DFT results

Formula, System, Functional, Remark, Result
H-capped Si(111) (one H per top Si) after extra H uptake of 1.7 per nm², "recoil ejection of H from the surface, T = 0 K, cell area A = 1.15 nm², outward recoil ⊥ surface, outermost H bound to 1 surface Si", HSE06 on r²SCAN geometries, the same calculation in r2SCAN missed its lab check on differences between elements' cohesive energies, vertical dissociation energy for removing a neutral hydrogen atom at fixed geometry 3.45 eV
"hydroxylated monoclinic HfO2(001), with 7.6 bridging OH per nm², then modified (OH replaced by F: 5.7 per nm²)", "recoil ejection of Hf from the surface, kick along the outward normal to the Hf atom, which has 4 Hf-O and 2 Hf-F bonds to the surface and lies 1.16 Å below the highest atom, 1.06 nm² cell at 0 K", PBEsol on r²SCAN geometries, not checked against measurements, vertical dissociation energy for removing a neutral hafnium atom at fixed geometry 25.43 eV
"Si0.5Ge0.5(100), with OH on each dimer's Si and H on its Ge, on alternate sides of the row", "recoil ejection of H from the surface, kick along the outward normal to the H atom, which has 1 H-Ge bond to the surface and lies 0.64 Å below the highest atom, 1.22 nm² cell at 0 K", HSE06 on r²SCAN geometries, not checked against measurements, vertical dissociation energy for removing a neutral hydrogen atom at fixed geometry 3.14 eV
initially clean Al(110) with 13.3 F atoms added per nm², "recoil ejection of AlF from the surface, whole AlF group kicked away from the surface along its normal, ligands shared with neighbours included, 1 Al-Al, 5 Al-F and 1 F-Al surface bonds, Al 2.37 Å below the topmost atom, 0.90 nm² slab cell at 0 K", DFT-r2SCAN, this method missed its lab check on differences between elements' cohesive energies, unrelaxed removal energy of neutral AlF (all atoms fixed) 8.13 eV
bare GaAs(110) + 1.5 Cl/nm², "recoil ejection of AsCl from the surface, 1.35 nm² cell, 0 K, initial velocity along the outward normal given to the whole AsCl unit, which is anchored by 3 As-Ga bonds and whose As sits 1.99 Å below the top atom", r²SCAN+rVV10 on r²SCAN geometries, not checked against measurements, unrelaxed removal energy of neutral AsCl (all atoms fixed) 4.92 eV